Calculated properties

ordered In0.5Ga0.5Se (space group Pmma) was studied in r²SCAN+D4, where its calculated band gap equals 1.1 eV.
Within TASK, the CsH2N (110) surface (space group P2_1/m) (9.6-Å-thick slab) is found to have an ionization energy of 2.7 eV.
Within OFR2, the neutral V_Ti defect in AuPdTi6 (space group Pm-3) (pure-element reservoirs, 32-atom supercell) (remark: doubtful: it includes the strain energy of another functional's geometry) is found to have a formation energy of 2.5 eV.
The Sb_Se defect (site 2 of 2) in PtSeTe (space group C2/m) (substituted fraction x = 1/12) was studied in LDA, where its density of states within about 0.4 eV of the Fermi level equals 0.341 states/eV per atom.
Within HSE06, the neutral V_Sn defect (site 2 of 2) in BaO3Sn2 (space group Pca2_1) (24-atom supercell) is found to have a calculated widest gap near the Fermi level of 1.483 eV and a calculated gap between filled and empty levels of 0.140 eV.
the AuPd3Sn6 (11-20) surface (space group R-3m) (6.6-Å-thick slab) was studied in r²SCAN+SOC (remark: doubtful), where its density of states within about 0.2 eV of the Fermi level equals 0.476 states/eV per atom.
Within PBEsol, GeHgSb2 (space group I-42d) is found to have a bulk modulus of 48 GPa.
B3CCo8 (space group C2/m) was studied in PBEsol (remark: doubtful: the cell and its end members may not have kept one structure), where its energy of mixing from Co2C and Co2B in the Pnnm structure equals 35.20 meV/atom.
Within r2SCAN, the Ca_La defect (8-fold site) in X1-lanthanum oxyorthosilicate (substituted fraction x = 1/8) is found to have a net spin moment of the cell of 1 μB and a largest spin moment on one atom of 0.376 μB.
Within r2SCAN, Mg2C (space group P-3m1) is found to have a density of 2.288 g/cm³, a mean distance to the nearest neighbour of 2.390 Å, a lattice constant a of 2.782 Å, a lattice constant c of 13.13 Å and a mean distance from C to its 3 nearest neighbours of 1.606 Å. In the lab, Mg2C (cubic, Fm-3m) shows a density of 2.503 g/cm³.
The Bi_Ti defect in MoSi2-type PdTi2 (space group I4/mmm) (10% Bi-doped) was studied in r2SCAN, where its density of states within about 0.4 eV of the Fermi level equals 0.750 states/eV per atom.
The (110) surface of MgAg8Sn2 (space group C2/m) (11.8 Å film) was studied in PBEsol, where its surface energy equals 1.1 J/m².
Within r²SCAN+rVV10, the Rh3V (0001) surface (space group P6_3/mmc) (10.7-Å-thick slab) is found to have a surface energy of 2.9 J/m².
C3N6Sc2 (space group R32) was studied in PET-OMAD-S (machine-learned potential), where its formation energy equals -0.8 eV per atom.
Within r²SCANh, MgPb2Se5Sn2 (space group Cm) (remark: doubtful: it includes the strain energy of another functional's geometry) is found to have an energy of mixing from MgPb4Se5 and MgSn4Se5 in the C2/m structure of -1.303 meV/atom.
Within PET-MAD-S 1.6 (machine-learned potential), Mo6W (space group I4/mmm) is found to have a formation energy of 0.0 eV per atom.
Within r2SCAN, NiAgCu6 (space group Pm) is found to have a lattice constant a of 4.418 Å, a lattice constant b of 2.612 Å and a lattice constant c of 8.531 Å.
An atomically thin sheet of PSe4Y (space group P-1) (thickness of 2 layers) was studied in rVV10, where its ionization energy equals 5.9 eV.
Within PBEsol, the Ag_Au defect (next to 10 Au and 2 Ni) in Au7Ni (space group Fm-3m) (substituted fraction x = 1/28) (remark: doubtful) is found to have a density of states within about 0.4 eV of the Fermi level of 0.486 states/eV per atom.
Within PBEsol, GdNi7O12 (space group Im-3) is found to have a density of states within about 0.4 eV of the Fermi level of 0.689 states/eV per atom, a spin polarisation near the Fermi level of -16.44 % and a largest spin moment on one atom of 6.898 μB.
Within HSE06, ordered In0.4Al0.6As (space group Cm) is found to have a calculated smallest direct gap of 1.663 eV.
The W_V defect (site 2 of 4) in AlNb3V8 (space group P3m1) (substituted fraction x = 1/24) was studied in PET-OMat-S (machine-learned potential), where its substitution energy equals 0.0 eV.
A (010)-oriented slab of Cd2HgTe3 (≈14-Å-thick layer, film plane {110} in the underlying cubic frame, outermost Te exchanged for S) was studied in PBEsol, where its mean distance to the nearest neighbour equals 2.662 Å, its height between the outermost atoms equals 11.07 Å and its distance from a replaced site to the nearest atom of the rest of the film equals 2.526 Å.
triiron aluminide (space group Immm) was studied in PBEsol+SOC, where its density of states within about 0.4 eV of the Fermi level equals 1.045 states/eV per atom, its largest spin moment on one atom equals 2.305 μB and its largest orbital moment on one atom, in size equals 0.059 μB. In the lab, Fe3Al (DO3, Fm-3m) shows an ordered moment of 2.18 μB (for Fe, 300 K, Fe_II site, spin moment, corrected to perfect atomic order).